## rhombohedral RbBrF₂ in R3̄m, using the KBrF₂ cell parameters
HSE06+BSE results
E_b^exc of the direct-exciton ground state: 3.388 eV
photon energy of the first optically allowed exciton resonance: 3.691 eV

## tetragonal KTaN₂ in I4̄2d
HSE06+BSE results
E_b^exc of the direct-exciton ground state: 0.373 eV
photon energy of the first optically allowed exciton resonance: 3.278 eV
RI at 589 nm (incl. excitons): 2.613

## trigonal KNaTiF₆ in P312, +3% biaxial strain parallel to (101̄0)
G0W0+BSE results
E_b^exc of the direct-exciton ground state: 4.292 eV
photon energy of the first optically allowed exciton resonance: 6.730 eV
RI at 589 nm (incl. excitons): 1.418

## monoclinic YO₂ in C2/m, using the LaO₂ cell parameters
HSE06+BSE results
E_b^exc of the direct-exciton ground state: 2.174 eV
photon energy of the first optically allowed exciton resonance: 3.141 eV
RI at 589 nm (incl. excitons): 2.114

## trigonal GeS₂ in P3₁21, -1.5% biaxial strain parallel to (0001)
HSE06+BSE results
E_b^exc of the direct-exciton ground state: 0.334 eV
photon energy of the first optically allowed exciton resonance: 2.770 eV
RI at 589 nm (incl. excitons): 2.813
lab value: unstrained GeS2 (amorphous): refractive index 2.2 (at 589 nm)

## orthorhombic TiSi₃O₈ in Cmmm
HSE06+BSE results
E_b^exc of the direct-exciton ground state: 0.743 eV
RI at 589 nm (incl. excitons): 2.048

## monoclinic ordered In₀.₅Al₀.₅Cl₃ in C2, +1% (001) biaxial strain, out-of-plane dimension fixed
HSE06+BSE results
E_b^exc of the direct-exciton ground state: 1.324 eV
photon energy of the first optically allowed exciton resonance: 4.192 eV
RI at 589 nm (incl. excitons): 1.938

## Zr2CN4 in P-3m1
G0W0+BSE results
E_b^exc of the direct-exciton ground state: 0.290 eV
RI at 589 nm (incl. excitons): 2.713

## high-temperature tetragonal NbPO₅
HSE06+BSE results
E_b^exc of the direct-exciton ground state: 1.244 eV
photon energy of the first optically allowed exciton resonance: 4.637 eV
RI at 589 nm (incl. excitons): 2.024

## rhombohedral Ge₃H₁₂GaN in R3m
HSE06+BSE results
E_b^exc of the direct-exciton ground state: 1.122 eV
photon energy of the first optically allowed exciton resonance: 4.392 eV
RI at 589 nm (incl. excitons): 1.900

## tetragonal ordered Ba₀.₅Ca₀.₅MoO₄ in I4̄
G0W0+BSE results
E_b^exc of the direct-exciton ground state: 1.847 eV
photon energy of the first optically allowed exciton resonance: 4.914 eV
RI at 589 nm (incl. excitons): 1.925

## orthorhombic BaSi₆N₈O in Imm2
HSE06+BSE results
E_b^exc of the direct-exciton ground state: 0.574 eV
photon energy of the first optically allowed exciton resonance: 5.180 eV
RI at 589 nm (incl. excitons): 2.105

## wolframite InTaO₄ in P2/c, [100]–[010] shear strain: +4.5%
HSE06+BSE results
E_b^exc of the direct-exciton ground state: 0.514 eV
RI at 589 nm (incl. excitons): 2.231

## M-YTaO₄ in C2/c
HSE06+BSE results
E_b^exc of the direct-exciton ground state: 0.877 eV
photon energy of the first optically allowed exciton resonance: 5.212 eV
RI at 589 nm (incl. excitons): 2.168

## cubic ordered RbMg₀.₅Zn₀.₅F₃ in Fm3̄m
HSE06+BSE results
E_b^exc of the direct-exciton ground state: 2.226 eV
RI at 589 nm (incl. excitons): 1.556

## thortveitite-type Sc₂Si₂O₇, +1% strain applied along the [001] axis
HSE06+BSE results
E_b^exc of the direct-exciton ground state: 1.147 eV
photon energy of the first optically allowed exciton resonance: 5.810 eV
RI at 589 nm (incl. excitons): 1.871
lab value: unstrained Sc2Si2O7 (thortveitite, C2/m): refractive index 1.809 (single crystal, at 589 nm, greatest principal value)

## rhombohedral FeScF₆ in R3̄
G0W0+BSE results
E_b^exc of the direct-exciton ground state: 2.967 eV
photon energy of the first optically allowed exciton resonance: 7.585 eV
RI at 589 nm (incl. excitons): 1.446

## rhombohedral SrTiF₆ in R3̄m, -1.5% biaxial strain parallel to (0001)
HSE06+BSE results
E_b^exc of the direct-exciton ground state: 2.815 eV
photon energy of the first optically allowed exciton resonance: 4.545 eV
RI at 589 nm (incl. excitons): 1.671

## tetragonal LaVO₄ in P4/nbm, P = 1.5 GPa
HSE06+BSE results
remark: doubtful
E_b^exc of the direct-exciton ground state: 1.024 eV
RI at 589 nm (incl. excitons): 2.289

## monoclinic ordered Na₀.₅Li₀.₅AuF₄ in C2/m, +2.4% biaxial strain parallel to (001)
G0W0+BSE results
E_b^exc of the direct-exciton ground state: 4.759 eV

## NaLa2TaSO5 in Pc
HSE06+BSE results
remark: doubtful
E_b^exc of the direct-exciton ground state: 0.916 eV
photon energy of the first optically allowed exciton resonance: 4.049 eV
RI at 589 nm (incl. excitons): 2.161

## orthorhombic Bi₂WO₆ in Aea2
HSE06+BSE results
E_b^exc of the direct-exciton ground state: 0.406 eV
RI at 589 nm (incl. excitons): 2.475

## tetragonal GaAsS₄ in I4̄, P = 3 GPa
HSE06+BSE results
E_b^exc of the direct-exciton ground state: 0.417 eV
RI at 589 nm (incl. excitons): 2.776

## monoclinic LaYO₄ in Cm, using the LuYO₄ cell parameters
HSE06+BSE results
remark: doubtful
E_b^exc of the direct-exciton ground state: 1.554 eV
photon energy of the first optically allowed exciton resonance: 4.325 eV
RI at 589 nm (incl. excitons): 2.096